Computed values

Crystal & Space group & Case & Theory & Remark & Result & experimental value \\
\hline
Sc2Se3 & Immm & - & r²SCAN & - & volumetric mass density 4.43 g/cc; formation energy ΔEcp relative to the most competing phases 27 meV per atom; cohesive energy 5.07 eV atom⁻¹ & Sc2Se3 (Fddd): cohesive energy 4.91 eV per atom (heats of formation); Sc2Se3 (Sc2S3 type, orthorhombic, Fddd): density 4.55 g/cm³ (298 K) \\
Ge(NH₂)₂ & Cmc2₁ & - & GLLB-SC & - & calculated Eg,dir − Eg (GLLB-SC) 0.13 eV & - \\
Li₂Ge₂Br₃Cl₃ & R3 & - & r²SCAN & - & atomic volume 27.5 A^3/atom & - \\
RaB₂S₄ & I4 & - & HSE06 & - & calculated energy gap 3.90 eV & - \\
zirconium diantimonide & P4/nmm & - & r2SCAN+rVV10 & - & total magnetic moment per atom 0.00 μB per atom & - \\
Ni₃PdBe₄ & Im3̄m & - & r²SCAN & the magnetic order is undecided & largest atomic magnetic moment 0.15 Bohr magnetons; net magnetization 0.07 T; magnitude of the spin polarization at the Fermi level 35 %; E(lowest non-FM order) − E(FM) 2 meV per magnetic atom & - \\
tritin tetraoxide & P2₁/c & - & r2SCAN+rVV10 & - & total magnetic moment per atom 0.00 μB per atom & - \\
trigonal antimony(III) iodide & - & - & HSE06 & - & calculated energy gap 2.61 eV & band gap 2.2 eV \\
rock-salt TaC & Fm-3m & - & PBEsol & - & resistivity anisotropy ρ_max/ρ_min 1.00; electrical resistivity due to phonon scattering at 300 K along the least resistive direction 14.77 uOhm cm; 300 K nanowire resistivity for a square cross section 8 nm on a side 19.5 uOhm cm & - \\
LiZnGa & P6̄m2 & wavelength: 300, thickness: 10 & PBEsol & - & lowest principal plasma energy 6.25 eV; optical reflectivity at a wavelength of 300 nm 81 %; negative of the ratio of the real to the imaginary part of the permittivity at 300 nm 2.40; lightness L* 86; red–green coordinate a* 1; b* value -5 & - \\
titanium nitride fluoride & P4/nmm & - & r2SCAN+rVV10 & - & static dielectric constant ε0 34.5 & - \\
CaAlB₃O₇ & Cmme & - & r²SCAN & - & heat of formation -2.96 eV atom⁻¹ & - \\
CdSnGeS₄ & I4̄ & - & r2SCAN+rVV10 & - & volumetric mass density 4.44 g/cc; formation energy ΔEcp relative to the most competing phases 74 meV per atom; cohesive energy 3.50 eV atom⁻¹ & - \\
Yb₂NiAg₂Zn₄ & Cm & - & PBEsol, at 300 K with vibrations & - & atomic volume at 300 K with phonon contributions (PBEsol) 17.04 A^3/atom & - \\
LaAgAl₂ & R3̄m & - & anisotropic Eliashberg theory in PBEsol & - & superconducting transition temperature from anisotropic Eliashberg theory 1.8 K & - \\
Li₂BaCd₂Ge₂ & R3̄m & - & r²SCAN & - & volumetric mass density 5.41 g/cc; formation energy ΔEcp relative to the most competing phases -25 meV per atom; cohesive energy 2.63 eV atom⁻¹; DOS at EF 0.25 per eV per atom & - \\
V-phase Sc₂AlSi₂ & - & - & PBEsol, at 300 K with vibrations & - & atomic volume at 300 K with phonon contributions (PBEsol) 17.19 A^3/atom & - \\
LiInSi2O6 & C2/c & - & r2SCAN+rVV10 & - & volumetric mass density 4.08 g/cc; cohesive energy 5.80 eV atom⁻¹ & - \\
LiPt₂Zn & Fm3̄m & - & r²SCAN & - & r2SCAN resistivity of a square wire of width 8 nm at 300 K 20.1 uOhm cm & - \\
KRuAs & P4/nmm & - & r2SCAN+rVV10 & - & heat of formation -0.45 eV atom⁻¹ & - \\
matlockite-type lead fluoride iodide & - & - & r2SCAN+rVV10 & - & total magnetic moment per atom 0.00 μB per atom & - \\
CaBeGe & P4/nmm & - & r²SCAN & - & heat of formation -0.45 eV atom⁻¹ & - \\
NaLi2PH2 & Pmc21 & - & r2SCAN+rVV10 & - & formation energy ΔEcp relative to the most competing phases 36 meV per atom & - \\
CsBaOs₄P₄ & P4/mmm & - & r²SCAN & - & volumetric mass density 8.91 g/cc; formation energy ΔEcp relative to the most competing phases -10 meV per atom; cohesive energy 5.52 eV atom⁻¹; DOS at EF 0.41 per eV per atom & - \\
thorium diphosphate & P2₁2₁2₁ & - & r²SCAN & - & static dielectric constant ε0 6.8 & - \\
RbCd₂Bi₂ & I4/mmm & - & r2SCAN+rVV10 & - & volumetric mass density 7.38 g/cc; formation energy ΔEcp relative to the most competing phases 22 meV per atom; cohesive energy 1.97 eV atom⁻¹; DOS at EF 0.41 per eV per atom & - \\
Li₂AgAlB₄ & R3̄m & - & r2SCAN+rVV10 & - & atomic volume 10.4 A^3/atom & - \\
Cs₃BaSbTe & P6̄m2 & element: Ba & r2SCAN+rVV10, harmonic & - & r2SCAN frequency of the lowest optical mode at Γ (negative values denote imaginary frequencies) -19 cm^-1; r2SCAN wavenumber of the highest optical mode at Γ excluding the non-analytical term 108 cm^-1; DFT (r2SCAN) frequency of the lowest-lying period-doubling lattice mode (imaginary taken as negative) -26 cm^-1; r²SCAN minimum phonon frequency (negative if imaginary, otherwise set to 0) -26 cm^-1; highest frequency in the r²SCAN phonon dispersion 124 cm^-1 & - \\
BaSr₂Cu₆Al₃ & P3̄m1 & - & r²SCAN & - & width of the hyperbolic energy window 0.00 eV; chroma in the L*a*b* color space 13; lightness L* 83; red–green coordinate a* -4; b* value 12; lowest principal plasma energy 2.08 eV & - \\
zircon-type lutetium(III) phosphate & I4₁/amd & - & r2SCAN+rVV10 & - & volumetric mass density 6.58 g/cc; formation energy ΔEcp relative to the most competing phases -196 meV per atom; cohesive energy 6.57 eV atom⁻¹ & density 6.53 g/cm³ \\
Re₂O₅(SO₄)₂ & Pbcm & - & r2SCAN+rVV10 & - & total magnetic moment per atom 0.00 μB per atom & - \\
Li2SiO3 & Cmc21 & - & G₀W₀@r2SCAN (without spin-orbit coupling, for such light atoms) & - & calculated lowest direct G₀W₀ quasiparticle gap including SOC 9.35 eV; calculated minimum direct gap minus fundamental gap from G0W0 with spin-orbit coupling 0.37 eV & - \\